First-principles data

| Formula | Space group | System | Functional | Remark | Result |
|---|---|---|---|---|---|
| In2GaAlO6 | Cm | +1.6% uniaxial strain along [010] | PBE | - | strain energy per atom 1.551 meV per atom; uniaxial stress (tension positive) 2.700 GPa |
| perovskite calcium titanium trioxide | Pnma | uniaxial strain ∥ [001]: +0.5% | PET-MAD-S 1.6 (machine-learned potential) | - | strain energy per atom 0.231 meV per atom; uniaxial stress (tension positive) 1.276 GPa |
| SnSSe | C2/m | -0.5% uniaxial strain along [010] | PET-OMAD-S+D3(BJ) (machine-learned potential) | - | strain energy per atom 0.166 meV per atom; uniaxial stress (tension positive) -0.471 GPa |
| ZrSn3S8 | C2/m | -0.5% uniaxial strain along [010] | PBE+D3(BJ) | - | strain energy per atom 0.221 meV per atom; uniaxial stress (tension positive) -0.603 GPa |
| wittichenite (BiCu3S3) | - | -1.2% (100) biaxial strain | PET-OMAD-S+D3(BJ) (machine-learned potential) | - | strain energy per atom 1.424 meV per atom; mean biaxial stress (tension positive) -1.128 GPa |
| ordered Si0.5Sn0.5 | R3m | -2% (0001) biaxial strain | GFN1-xTB (tight binding) | - | strain energy per atom 7.719 meV per atom; mean biaxial stress (tension positive) -2.283 GPa |
| Ba3O9Ti2Zr | P4mm | -3.6% (001) biaxial strain | PBEsol | - | strain energy per atom 27.69 meV per atom; mean biaxial stress (tension positive) -8.297 GPa |
| NbO4Ti | Pca2_1 | -3.6% (100) biaxial strain | r2SCAN | doubtful | strain energy per atom 23.43 meV per atom; mean biaxial stress (tension positive) -7.498 GPa |
| InScSe3 | I-4m2 | +1.5% (001) biaxial strain | PET-OMAD-S (machine-learned potential) | - | strain energy per atom 4.055 meV per atom; mean biaxial stress (tension positive) 1.646 GPa |
| rutile tin(IV) oxide | P4_2/mnm | (001) biaxial strain, ε_∥ = +2%, ε_⊥ = 0 | rigid-ion Morse (force field) | - | strain energy per atom 13.77 meV per atom; mean biaxial stress (tension positive) 8.752 GPa |
| ordered Ge1.5Si1.5N4 | P31c | +1% (0001) biaxial strain | MACE-MPA-0 (machine-learned potential) | - | strain energy per atom 2.679 meV per atom; mean biaxial stress (tension positive) 3.649 GPa |
| CaHfLa2Zn4 | R-3m | +2% [0001] uniaxial strain, lateral dimensions fixed | MACE-MPA-0 (machine-learned potential) | - | strain energy per atom 2.538 meV per atom; uniaxial stress (tension positive) 1.660 GPa |